DFT results

| Compound | Theory | Density of states N(E) averaged over approximately E_F ± 0.2 eV [states/eV per atom] |
|---|---|---|
| Cr3Si-type Mo3Sn | r²SCAN+SOC | 0.556 |